First-principles data

Stillinger-Weber (force field) predicts that Hg₄SeSTe₂ [C2] has an energy of mixing from Hg2SeTe and Hg2STe in the I-42d structure of 0.533 meV/atom.